At the SevenNet-0 (machine-learned potential) level, the barium gallium tin phosphide Ba2GaSnP (P2_1/m, no. 11) shows a shear modulus (VRH average) of 12.39 GPa, a VRH Young's modulus of 32.47 GPa, a VRH Poisson's ratio of 0.311, a polycrystalline longitudinal sound velocity of 3.126 km/s, a transverse sound velocity vt of the polycrystalline aggregate of 1.638 km/s and an elastic Debye temperature θD of 165.9 K.
According to LDA, the barium magnesium telluride BaMgTe2 (P4/mmm, no. 123) has a shear modulus (VRH average) of 19.33 GPa, a VRH Young's modulus of 49.77 GPa, a second-order elastic constant C11 of 65.20 GPa, a second-order elastic constant C12 of 37.98 GPa, a second-order elastic constant C13 of 13.94 GPa and a second-order elastic constant C33 of 89.21 GPa.
At the MACE-MPA-0 (machine-learned potential) level, the palladium nickel sulfide Pd9Ni2S (P4/mmm, no. 123) shows a shear modulus (VRH average) of 40.27 GPa, a VRH Young's modulus of 110.6 GPa, a second-order elastic constant C11 of 184.0 GPa, a second-order elastic constant C12 of 133.3 GPa, a second-order elastic constant C13 of 125.3 GPa and a second-order elastic constant C33 of 169.9 GPa.
At the MACE-MPA-0 (machine-learned potential) level, intermetallic TaRhCo4 (F-43m, no. 216) shows a shear modulus (VRH average) of 95.66 GPa, a VRH Young's modulus of 253.3 GPa, a second-order elastic constant C11 of 364.4 GPa, a second-order elastic constant C12 of 178.1 GPa, a second-order elastic constant C44 of 97.36 GPa and a VRH Poisson's ratio of 0.324.
According to PET-MAD-S 1.6 (machine-learned potential), CsBiTe2 (R3m) has a shear modulus (VRH average) of 12.76 GPa, a VRH Young's modulus of 32.74 GPa, a second-order elastic constant C11 of 38.04 GPa, a second-order elastic constant C12 of 16.41 GPa, a second-order elastic constant C13 of 18.27 GPa and a second-order elastic constant C33 of 45.61 GPa.
According to PET-OMAD-S (machine-learned potential), Mg2NiO4 (Imma) has a shear modulus (VRH average) of 75.99 GPa, a VRH Young's modulus of 195.2 GPa, a VRH Poisson's ratio of 0.284, a polycrystalline longitudinal sound velocity of 7.913 km/s, a transverse sound velocity vt of the polycrystalline aggregate of 4.345 km/s and an elastic Debye temperature θD of 667.2 K.
According to PET-MAD-S 1.6 (machine-learned potential), MgLaPS (R-3m, no. 166) has a shear modulus (VRH average) of 26.11 GPa, a VRH Young's modulus of 67.85 GPa, a second-order elastic constant C11 of 90.81 GPa, a second-order elastic constant C12 of 46.42 GPa, a second-order elastic constant C13 of 39.79 GPa and a second-order elastic constant C33 of 76.95 GPa.
According to MACE-MPA-0 (machine-learned potential), ErPSe4 (I4_1/amd, no. 141) (remark: doubtful: it relaxed to a cell whose proportions differ from the given one's by over 8%) has a shear modulus (VRH average) of 10.72 GPa, a VRH Young's modulus of 28.51 GPa, a second-order elastic constant C11 of 37.95 GPa, a second-order elastic constant C12 of 10.80 GPa, a second-order elastic constant C13 of 26.25 GPa and a second-order elastic constant C33 of 82.51 GPa.